Computed values

Within DFT-r2SCAN, monoclinic V11CrB8 (space group P2/m) is found to have a smallest boron–boron separation d_min of 1.79 Å, a minimum vanadium–boron bond distance d_min of 2.25 Å and a minimum chromium–boron bond distance d_min of 2.28 Å.
cubic Ba2NpAmO6 (space group Fm-3m) was studied in DFT-r2SCAN, where its minimum neptunium–oxygen bond distance d_min equals 2.13 Å, its minimum americium–oxygen bond distance d_min equals 2.28 Å and its minimum barium–oxygen bond distance d_min equals 3.12 Å.
Within DFT-r2SCAN, monoclinic Rb2SrCeO4 (space group P2/m) is found to have a minimum cerium–oxygen bond distance d_min of 2.20 Å, a minimum strontium–oxygen bond distance d_min of 2.52 Å and a minimum rubidium–oxygen bond distance d_min of 2.86 Å.
Li2AgBr3 (space group Imm2) was studied in r2SCAN+rVV10, where its minimum lithium–bromine bond distance d_min equals 2.50 Å and its minimum silver–bromine bond distance d_min equals 2.68 Å.
Within DFT-r2SCAN, tetragonal Sr5Cu2Zn (space group I4/mcm) is found to have a smallest copper–copper separation d_min of 2.45 Å, a minimum strontium–copper bond distance d_min of 3.25 Å and a minimum strontium–zinc bond distance d_min of 3.52 Å.
triclinic K2MnSi3O8 (space group P1) was studied in r2SCAN+U, where its minimum silicon–oxygen bond distance d_min equals 1.58 Å, its minimum manganese–oxygen bond distance d_min equals 2.03 Å and its minimum potassium–oxygen bond distance d_min equals 2.63 Å.
monoclinic Y(OH)2F (space group P21/m) was studied in DFT-r2SCAN, where its minimum oxygen–hydrogen bond distance d_min equals 0.96 Å, its minimum hydrogen–fluorine bond distance d_min equals 2.35 Å and its minimum yttrium–oxygen bond distance d_min equals 2.36 Å.
tetragonal Sc2Ni4GaSi3 (space group P-4m2) was studied in DFT-r2SCAN, where its minimum nickel–silicon bond distance d_min equals 2.20 Å, its minimum nickel–gallium bond distance d_min equals 2.33 Å and its minimum scandium–nickel bond distance d_min equals 2.90 Å.
Ba8Sr2Ag (space group C2/m) was studied in DFT-r2SCAN, where its minimum barium–silver bond distance d_min equals 3.32 Å, its smallest barium–barium separation d_min equals 4.38 Å, its smallest strontium–strontium separation d_min equals 4.40 Å and its minimum barium–strontium bond distance d_min equals 4.42 Å.
Within DFT-r2SCAN, rhombohedral Zr3WFe8 (space group R3m) is found to have a smallest iron–iron separation d_min of 2.45 Å, a minimum zirconium–iron bond distance d_min of 2.83 Å and a minimum tungsten–iron bond distance d_min of 2.86 Å.
orthorhombic ScHf3Co2 (space group Pmc21) was studied in DFT-r2SCAN, where its minimum hafnium–cobalt bond distance d_min equals 2.47 Å and its minimum scandium–cobalt bond distance d_min equals 2.49 Å.
tetragonal Tl10Hg3Cl16 (space group I4/m) was studied in r2SCAN+rVV10, where its minimum mercury–chlorine bond distance d_min equals 2.37 Å and its minimum thallium–chlorine bond distance d_min equals 3.01 Å.